Simulation summary

Within DFT-r2SCAN, an In atom (bonded to 5 O; to 4 O without the defect; 3.71 Å from the defect) at an O vacancy holding one H (charge -1; as H on metal; the missing O was bonded to 2 In and 1 Ga; nearest metals In at 1.4 Å, In at 1.9 Å, Ga at 2.2 Å, In at 3.4 Å and In at 3.4 Å) in amorphous In-Ga oxide (In:Ga = 2:1) (remark: such values missed their lab check, which had only other elements; a learned potential made the glass; metals trap two of the electrons, and in HSE06 such forms are almost never as stable as charge +1) is found to have a ¹¹⁵In nuclear quadrupole coupling constant (C_Q) of 226 MHz and an asymmetry η<sub>Q</sub> of the quadrupole coupling tensor of 0.56.
An O atom (bonded to 3 In and 1 Ga at 1.88 to 2.40 Å) in amorphous In-Ga oxide (In:Ga = 1:1) (defect-free, quenched sample 2) was studied in HSE06 on r²SCAN geometries (remark: such values missed their lab check; a learned potential made the glass), where its ¹⁷O quadrupolar coupling constant C_Q equals -2.30 MHz.
Within transition-state theory on rev-vdW-DF2//r²SCAN+rVV10, the etch step (*Ge)(*Si)SiCl2 → the surface without it + SiCl2(g) (SiCl2 leaving; once the site has reacted with 1 HCl) on Si<sub>0.5</sub>Ge<sub>0.5</sub>(100)-2×1 capped with one Cl per dimer atom (1.22 nm² cell) (remark: r2SCAN+rVV10 missed its lab check on barriers; a lower path may exist; includes the strain of a crowded layer; one random arrangement of the alloy; the products lie above the transition state; the saddle may be that of another motion) is found to have a log10 k for crossing the barrier at 25 °C (k in s⁻¹) of -15.0, a log10 k for crossing the barrier at 250 °C (k in s⁻¹) of -2.7 and a log10 k for crossing the barrier at 600 °C (k in s⁻¹) of 3.9.
An O atom (bonded to 1 In, 2 Ga and 1 Zn; 2.83 Å from the defect) at an O vacancy (charge +2; the missing O was bonded to 1 In, 1 Ga and 2 Zn; nearest metals Zn at 2.2 Å, In at 2.5 Å, Ga at 2.7 Å, Zn at 3.0 Å and In at 3.5 Å) in amorphous InGaZnO4 (cooled at 3 K/ps) was studied in DFT-r2SCAN (remark: not checked against measurements; a learned potential made the glass; includes a lasting rearrangement of the glass; without the cell's charged background, about 0.2 eV higher per unit of positive charge; with the core hole its sign may differ), where its initial-state O 1s core-level binding energy shift relative to the O average in the defect-free film equals 0.58 eV and its defect-induced initial-state shift in the O 1s binding energy of the same atom equals 0.24 eV.